Calculations on Ga-doped rutile TiO2 with 2 Ga replacing Ti and 1 O vacancy per 8 formula units (most stable configuration found, (101)-oriented film pseudomorphic on RuO2, P1 symmetry, axes of the ideal rutile cell) with GGA-PBEsol (remark: the same calculation in r2SCAN+rVV10 missed its lab check; for one orientation of the dopants; r2SCAN+rVV10 missed a lab check of how strain shifts anatase's soft mode; undoped rutile TiO2 comes out much too soft) yield a polar soft-mode frequency ω_SM along a of 66 1/cm, a soft-mode frequency along the b axis of 66 1/cm, an ω_soft (E ∥ c) of 133 1/cm, a soft-mode fraction of the ionic dielectric constant along a of 0.24, a b-axis soft-mode contribution normalized to the b-axis ionic dielectric constant of 0.18 and a soft-mode dielectric strength normalised to the sum over all polar phonons (E ∥ c) of 0.22.

With r2SCAN+rVV10, we obtain for a cubic MgO (210) slab model (rock salt, Fm-3m, 26 cation layers, no substrate) (bare surfaces) (remark: not checked against measurements) a surface energy σ (mean of both faces) of 2.1 J/m2, an energy relative to the bulk rock salt (Fm-3m) phase of 193.9 meV per cation and an absolute vacuum-level difference between the two surfaces of 0.00 eV.

With RPBE on rescaled r2SCAN geometries, we obtain for a self-supporting film (orientation (100), thickness 2.28 nm) of Rh (rhodium) (space group No. 225) (12 monolayers, 300 K, transport along [011]) (remark: not checked against measurements) a ballistic conductance divided by width (G_b/W) of 52.8 G₀/nm, a Sharvin conductance per unit area of 1.77 ×10¹⁵ S/m², a bulk-normalized ballistic conductance per area of 0.783 and a fraction of bulk conductivity at the same constant scattering time of 0.605.

Calculations on vacancy-assisted diffusion of substitutional vanadium on Ti sites in C54 titanium disilicide (path: the lowest for long-range travel along one line) with GGA-PBEsol (remark: a rival form or path lies close; not checked against measurements) yield a lowest eigenvalue of the saddle-point elastic dipole tensor relative to the orientation-averaged ground state (positive for lattice expansion) of 2.1 eV, an intermediate principal component of the activation elastic dipole, saddle point minus orientation-averaged ground state (positive if it expands the crystal) of 8.6 eV and a highest principal value of the activation elastic dipole tensor (saddle point minus orientation-averaged ground state, positive for expansion) of 17.6 eV.

Calculations on the reaction Ru(EtCp)2 → C14H17Ru* + H* (by C-H scission; Ru(EtCp)2 = bis(ethylcyclopentadienyl)ruthenium) at a full inhibitor layer of trimethylamine (bound by NMe3 → C3H8N* + ½ H2; 3.2 per nm²) on bare Ru(0001) (1.57 nm² cell, gas at 10 Pa) with transition-state theory on optB88-vdW//r2SCAN+rVV10 (remark: not checked against measurements; an unconfirmed saddle; with estimated vibrations) yield an Arrhenius activation energy at 250 °C, relative to the adsorbed state of 1.05 eV, a log10[k(250 °C)/s⁻¹] for the adsorbed precursor state reacting of 2.7, a lg(k_rev/s⁻¹), T = 250 °C of 7.0 and a log10 of the reactive sticking coefficient at 250 °C of -7.5.

Calculations on a C atom (bonded to 2 Ru and 2 Al of the surface) of reacted CF (split into C (on Al and Ru) and F (on Al and Ru)) on clean (110)-oriented RuAl surface (coverage = 1.00/nm2) with r2SCAN ΔSCF on r2SCAN+rVV10 geometries (remark: its lab check passed, but had no case like this; other products may be lower) yield a C 1s core-level binding energy (CLBE, Fermi-level reference, aligned to one measured peak) of 283.26 eV.

Calculations on Al on Sn's site next to Sb on Sn's site in rutile SnO2 (space group P42/mnm) (charge 0, atom: O with 1 Sb at 1.99 Å, 1 Al at 2.02 Å and 1 Sn at 2.09 Å, 2.0 Å from the defect) with PBEsol ΔSCF on r2SCAN geometries (remark: such values missed their lab check) yield a ΔBE(O 1s) vs. defect-free bulk of 0.08 eV.

With r²SCAN, we obtain for an In atom (bonded to 6 O; 3.98 Å from the defect) at an O vacancy holding one H (charge -1; as H on metal; the missing O was bonded to 2 In and 1 Ga; nearest metals In at 1.7 Å, In at 1.8 Å, In at 2.1 Å, In at 3.0 Å and In at 3.6 Å) in amorphous phase of In-Ga-Zn-O with 4:1:1 cation stoichiometry (remark: not checked against measurements; a learned potential made the glass; it may ionize in a larger cell; metals trap two of the electrons, and in HSE06 such forms are almost never as stable as charge +1; without the cell's charged background, about 0.2 eV higher per unit of positive charge; with the core hole its sign may differ) an In 1s binding energy shift in the initial-state approximation, relative to the In mean in the pristine film of 0.02 eV and a ΔE_B(In 1s, initial state) with respect to the same site in the defect-free cell of 0.21 eV.

With LAK on r2SCAN geometries, we obtain for an O atom (bonded to 2 In and 1 Ga; 2.90 Å from the defect) at an O vacancy holding one H (charge +1; as H on metal; the missing O was bonded to 2 In and 1 Ga; nearest metals In at 1.9 Å, In at 2.1 Å, Ga at 2.6 Å, Ga at 3.1 Å and Ga at 3.3 Å) in amorphous indium-gallium oxide (2:1 In:Ga) (remark: such values missed their lab check; a learned potential made the glass) a ¹⁷O quadrupole coupling C_Q (eQV_zz/h) of 4.87 MHz.

With r²SCAN, we obtain for the point defect Ti(Al) in CuAl (space group No. 12) (2d Wyckoff site of Al, cell setting with β = 125°) (remark: not checked against measurements) a formation energy relative to the most stable Ti site in the extreme Cu-rich limit, where a native defect has zero formation energy of 0.36 eV, a formation energy relative to the most stable Ti site in the extreme Al-rich limit, where a native defect has zero formation energy of 0.79 eV and a relative formation energy of Ti (most stable site = 0) at chemical potentials midway between the two limits of 0.36 eV.

Calculations on the reaction Ru(chd)(CO)* → Ru(CO)* + chd* on Ru/Si-terminated CsCl-type RuSi(110) (chd: 1,3-cyclohexadiene) with harmonic transition-state theory on optB88-vdW//rev-vdW-DF2 (remark: the same calculation in rev-vdW-DF2 missed its lab check on barriers; the path may rise further; only an estimate, as no saddle converged) yield a log10 of the rate constant of the forward reaction in s⁻¹ at 200 °C of -3.2, a log10 of the rate constant of the forward reaction in s⁻¹ at 300 °C of -0.4, a log10 of the rate constant of the forward reaction in s⁻¹ at 400 °C of 1.5 and a log10(k_rev/s⁻¹) at 300 °C, per site at unit coverages of 7.9.

With LDA, we obtain for B3-type GaN with cation-site occupancies of 12.5% Sr and 12.5% Ti (fully relaxed Ga36Sr6Ti6N48 supercell, one special quasi-random structure) (remark: the same calculation in HSE06 missed its lab check) a theoretical bandgap (counting any defect levels) of 1.2 eV.

Calculations on the gas-phase ion-pair formation e⁻ + MoO2(OMe) → MoO2⁻ + OCH3⁺ (rearranged) + e⁻ with ωB97M-V//ωB97X-D3(BJ) (remark: not checked against measurements) yield an E_th (thermochemical, 0 K) of 9.46 eV.

With ωB97M-V//ωB97X-D3(BJ), we obtain for the gas-phase dissociative ionization e⁻ + Ti(NEt2)2 → Ti(NEt2)⁺ (rearranged) + NEt2 + 2 e⁻ (remark: not checked against measurements) an E_th (thermochemical, 0 K) of 8.93 eV.

Calculations on a Zn atom (bonded to 4 O; 3.38 Å from the defect) at an O vacancy holding two H (charge 0; as two H on metals; the missing O was bonded to 3 In and 1 Zn; nearest metals In at 2.1 Å, In at 2.3 Å, Zn at 2.3 Å, In at 2.4 Å and Zn at 2.9 Å) in a-InGaZnO4 with HSE06 on r2SCAN geometries (remark: such values missed their lab check; a learned potential made the glass; includes a lasting rearrangement of the glass) yield a ⁶⁷Zn quadrupolar coupling constant C_Q of 22.1 MHz.

With HSE06+D3(BJ), we obtain for an S vacancy with added 2 F near the interface of amorphous SiO2 on monolayer MoS2 (1.5 Å into the monolayer MoS2 from interface 1) (remark: one site in one model; one charge is only metastable; the defect moves or rebonds away from this site; includes a wider rearrangement of the stack; this method missed its lab check) a (-1/-2) charge transition level above the VBM of monolayer MoS2 of 2.27 eV.